Calculated properties

Formula	Space group	Case	Theory	Remark	Result
wurtzite AlN with In on 33.3% of the cation sites	-	(0001) film at +1% biaxial strain, one quasi-random Al32In16N48 cell	r²SCAN	the same calculation in r2SCAN+rVV10 missed its lab check	ε∞,⊥ 5.04; εzz^∞ (z ∥ c) 5.23
amorphous indium-gallium oxide (3:1 In:Ga)	-	O atom (bonded to 3 In and 1 Ga; 3.52 Å from the defect) at an O vacancy (charge 0; the missing O was bonded to 1 In and 2 Ga; nearest metals Ga at 2.0 Å, In at 2.0 Å, Ga at 2.7 Å, Ga at 3.2 Å and In at 3.5 Å)	HSE06 on r2SCAN geometries	such values missed their lab check; a learned potential made the glass	nuclear quadrupole coupling constant C_Q of ¹⁷O -2.59 MHz
gaseous Ru(CO)(PF3)	-	name: carbonyl(trifluorophosphine)ruthenium	r2SCAN-D4//ωB97X-D3(BJ)	a ground state's spin is unsure	electronic energy difference (triplet minus singlet) 0.14 eV
the reaction Mo(NH2)Cp2* → MoCp2* + NH2* on Mo/N-terminated β-Mo2N(001)	-	-	harmonic transition-state theory on optB88-vdW//rev-vdW-DF2	the same calculation in rev-vdW-DF2 missed its lab check on barriers	lg(k_fwd/s⁻¹) at 200 °C 8.4; lg(k_fwd/s⁻¹) at 300 °C 9.2; lg(k_fwd/s⁻¹) at 400 °C 9.8; base-10 logarithm of the per-site reverse rate constant in s⁻¹ at 300 °C and unit coverages 6.7
Al2NiSc	Cmcm	-	HSE06	not checked against measurements	ballistic-limit conductance per cross-sectional area, current crossing the (111) plane 0.521 ×10¹⁵ S/m²; ⟨G/A⟩ in the ballistic limit, averaged over all plane normals 0.472 ×10¹⁵ S/m²
Si0.5Ge0.5(100)-(2×1), with one Cl on each dimer atom	-	etch step (*Ge)GeCl3 → *GeCl + GeCl2(g) (GeCl2 leaving; once the site has reacted with 2 Cl2), Ge site with initial bonds d(Ge–Cl) = 2.17, 2.17 and 2.18 Å, d(Ge–Ge) = 2.57 Å, A_cell = 1.22 nm²	HSE06-D3(BJ)//r2SCAN+rVV10 with a ωB97M-V cluster correction	r2SCAN+rVV10 missed its lab check on desorption; includes the strain of a crowded layer; one random arrangement of the alloy	E_rxn to the isolated products 0.21 eV; E_des(product) 0.52 eV
isolated neutral Ge–As atom pair	-	most stable electronic state found, E = 0 for the dissociated atoms	scalar-relativistic r2SCAN	not checked against measurements	two-body interaction energy at 2 Å separation -2.751 eV
transition state for inward diffusion of O at NiSi(111) with mixed Ni/Si termination	-	axes b < a < c, 1.3 O atoms/nm², between its most stable site on the surface and that up to 2.15 Å deep	rev-vdW-DF2	rough, as the saddle is mainly a motion of other atoms; the saddle leads to a state with a displaced host atom	lower of the two O vibrational frequencies perpendicular to the path (host atoms fixed) 411 cm^-1; higher of the two O vibrational frequencies perpendicular to the path (host atoms fixed) 593 cm^-1
β-Si3N4(0001) terminated with 6.0 NH2/nm² and 6.0 NH/nm²	-	etch step (*N)2(*NH)Si(NH2) + SF4(g) → (*N)2(*NH)SiF + SF3(NH2)(g) (SF4 replacing NH2), lateral cell area of 1.50 nm²	HSE06-D3(BJ)//r2SCAN+rVV10	r2SCAN+rVV10 missed its lab check on barriers	activation barrier relative to the adsorbed state 1.42 eV; saddle-point energy relative to the separated reactants 0.88 eV; barrier for the reverse step, starting from the adsorbed products 3.07 eV
solid Ga(PMe3)H3	-	P21/m molecular crystal with 2 formula units in the primitive unit cell	r2SCAN-D4//rev-vdW-DF2	the same calculation in rev-vdW-DF2 missed its lab check on differences between like compounds; melting and decomposition are ignored; this method overstates metal-organics' vapor pressures, on average over tenfold	log10 of the -25 °C saturation vapor pressure in Pa -0.5; log10 of the 25 °C saturation vapor pressure in Pa 2.2; log10 of the 75 °C saturation vapor pressure in Pa 4.0; sublimation temperature at 1 Torr vapor pressure 298 K
diamond cubic Si	Fd-3m	S on Si's site next to interstitial F, in its lowest form at each charge	HSE06	-	(+1/0) level relative to the valence band maximum 1.09 eV; pressure coefficient of ε(+1/0) − EV -11 meV/GPa; pressure coefficient of the energy separation from the (+1/0) level up to the CBM -6 meV/GPa
free-standing (01-11) film of 6 cation layers cut from hexagonal (P-3m1) La2O3	-	3 H2O adsorbed per side per 55 Å², (2×1) surface unit cell, indices of the 3.9 × 3.9 × 6.1 Å bulk cell	r2SCAN on r2SCAN+rVV10 geometries	the same calculation in r2SCAN+rVV10 missed its lab check	specific surface energy (mean of both faces, relative to the crystal and free H2O at 0 K) -0.40 J/m^2; [E(slab + n H2O) − E(bare slab) − n E(H2O)]/n -1.311 eV
the gas-phase dissociative electron attachment e⁻ + TiCp(OMe)3 → TiCp(OMe)2⁻ + OCH3	-	-	ωB97M-V//ωB97X-D3(BJ)	not checked against measurements; a ground state's spin is unsure	thermochemical threshold Eth(0 K) 3.39 eV
alpha-Ge	-	substitutional In, charge state -1, free-carrier scattering neglected	HSE06 (partly with r2SCAN force constants) + T-matrix and Boltzmann transport	the same calculation in r2SCAN missed its lab check on dopants that give free carriers	threshold defect concentration (10% decrease in lattice thermal conductivity κ_lat, 300 K) 1.7e+19 cm⁻³; threshold defect concentration (50% decrease in lattice thermal conductivity κ_lat, 300 K) 4.7e+20 cm⁻³
bulk solid phase of Al2O3	R-3c	etch reaction 1/2 Al2O3(s) + 3 HCl(g) + NH3(g) → AlCl3(NH3)(g) + 1.5 H2O(g)	HSE06-D3(BJ)//r2SCAN+rVV10	only r2SCAN+rVV10 has a lab check's verdict	total reaction energy per atom removed -0.14 eV
WAl5	P6322	(10-11) slab, outer planes as cut: Al/Al/Al/Al at depths of 0.0/0.3/0.6/1.0 Å, number 2 by rising energy of 3 such terminations, which differ deeper down	optB88-vdW//rev-vdW-DF2	not checked against measurements	work function Φ 4.35 eV